{"formula": "(112) CuNiCr₂O₈ surface", "sg": "#12", "case": "O-terminated, with 2 O, O and Cr beneath", "xc": "r2SCAN+U", "surface formation energy [J/m²]": 0.50}
{"formula": "(010) Sc₂Rh₂Ga₃ surface", "sg": "#12", "case": "Sc₂Rh₂Ga₃-terminated, with Sc₂Rh₂Ga₃ beneath", "xc": "r2SCAN", "surface formation energy [J/m²]": 1.62}
{"formula": "(011̄1) HfMnSb₂ surface", "sg": "#164", "case": "terminated by half a layer of Mn, with Sb beneath", "xc": "r2SCAN", "surface formation energy [J/m²]": 0.85}
{"formula": "(100) Co₃C surface", "sg": "#62", "case": "Co-terminated, with C beneath", "xc": "r2SCAN", "surface formation energy [J/m²]": 2.61}
{"formula": "C2H8Cl2CuN4", "sg": "C2/c", "case": "(11-1) surface, ending in 3 N over H2N", "xc": "r2SCAN+rVV10", "surface formation energy [J/m²]": 0.21}
{"formula": "(001) B11 TiAu surface", "case": "Au-terminated, with Ti beneath", "xc": "r2SCAN", "surface formation energy [J/m²]": 1.58}
{"formula": "(112̄2) Zr₅Sn₃Se surface", "sg": "#193", "case": "Sn-terminated, with 2 Zr beneath", "xc": "r2SCAN", "surface formation energy [J/m²]": 1.31}
{"formula": "(112̄2) LaCoSeO₆ surface", "sg": "#149", "case": "O-terminated, with 2 O beneath", "xc": "r2SCAN+U", "surface formation energy [J/m²]": 1.13}